First-principles data

AgZn2InTe4 [I-4] by a search for surface states (r2SCAN+rVV10) => calculated surface E_g with a semi-local functional 0.89 eV
strontium neodymium oxide (Sr3Nd4O9) [Cc] by a search for surface states (r2SCAN) (remark: 4f levels left out) => calculated surface E_g with a semi-local functional 2.18 eV
AgGa2AsSe2 [I-4m2] by a search for surface states (r2SCAN+rVV10) => calculated surface E_g with a semi-local functional 0.36 eV
MgGeP2 [I-42d] by a search for surface states (r2SCAN) (remark: may differ on a face or cut of like energy) => calculated surface E_g with a semi-local functional 1.19 eV
cadmium beryllium oxide (Cd2BeO3) [Cmc21] by a search for surface states (r2SCAN) (remark: may differ on a face or cut of like energy) => calculated surface E_g with a semi-local functional 1.19 eV
Ho2CuGe4O12 [P-1] by a search for surface states (r2SCAN+rVV10) (remark: may differ on a face or cut of like energy; 4f levels left out) => calculated surface E_g with a semi-local functional 1.82 eV
indium tin telluride (In2SnTe) [I-42d] by a search for surface states (r2SCAN+rVV10) (remark: may differ on a face or cut of like energy; a narrow gap among heavy atoms, without spin-orbit coupling) => calculated surface E_g with a semi-local functional 0.11 eV
Ag2BeGeSe4 [I-4] by a search for surface states (r2SCAN) (remark: may differ on a face or cut of like energy; a learned potential puts a cut that couldn't be used 0.08 J/m² lower) => calculated surface E_g with a semi-local functional 0.69 eV
ZnGaPS [Pmm2] by a search for surface states (r2SCAN+rVV10) => calculated surface E_g with a semi-local functional 1.17 eV
orthorhombic ZnSiN2 [Pna21] by a search for surface states (r2SCAN) (remark: may differ on a face or cut of like energy) => calculated surface E_g with a semi-local functional 2.49 eV
lanthanum zinc arsenide (LaZn3As3) [Pnma] by a search for surface states (r2SCAN) (remark: may differ on a face or cut of like energy) => calculated surface E_g with a semi-local functional 0.36 eV
BaPb(BO3)2 [R-3] by a search for surface states (r2SCAN) (remark: may differ on a face or cut of like energy) => calculated surface E_g with a semi-local functional 1.87 eV
CuBS2 [I-42d] by a search for surface states (r2SCAN+rVV10) => calculated surface E_g with a semi-local functional 1.50 eV
YAgTe2 [P-421m] by a search for surface states (r2SCAN+rVV10) => calculated surface E_g with a semi-local functional 1.07 eV
SrAg2GeTe4 [I222] by a search for surface states (r2SCAN+rVV10, from the crystal's gap and with no slab) (remark: with no slab calculated) => calculated surface E_g with a semi-local functional 0.00 eV
thallium bismuth sulfide (TlBiS2) [R-3m] by a search for surface states (r2SCAN) (remark: a narrow gap among heavy atoms, without spin-orbit coupling) => calculated surface E_g with a semi-local functional 0.76 eV
TaVO5 [Pnma] by a search for surface states (r2SCAN) => calculated surface E_g with a semi-local functional 2.39 eV
thorium ruthenium phosphide (ThRu2P2) [Pnma] by a search for surface states (r2SCAN) (remark: may differ on a face or cut of like energy) => calculated surface E_g with a semi-local functional 0.00 eV
Ag2HgSnSe2S2 [C2] by a search for surface states (r2SCAN) (remark: a narrow gap among heavy atoms, without spin-orbit coupling) => calculated surface E_g with a semi-local functional 0.13 eV
magnesium indium telluride (MgIn2Te4) [I-4] by a search for surface states (r2SCAN+rVV10) (remark: may differ on a face or cut of like energy) => calculated surface E_g with a semi-local functional 1.19 eV
magnesium zinc selenide (Mg3ZnSe4) [P-43m] by a search for surface states (r2SCAN+rVV10) => calculated surface E_g with a semi-local functional 2.73 eV
lead telluride (Pb2Te5) [P1] by a search for surface states (r2SCAN+rVV10, from the crystal's gap and with no slab) (remark: with no slab calculated) => calculated surface E_g with a semi-local functional 0.00 eV
ScTe2 [Immm] by a search for surface states (r2SCAN+rVV10, from the crystal's gap and with no slab) (remark: with no slab calculated) => calculated surface E_g with a semi-local functional 0.00 eV
zinc-blende BeS by a search for surface states (r2SCAN) => calculated surface E_g with a semi-local functional 3.32 eV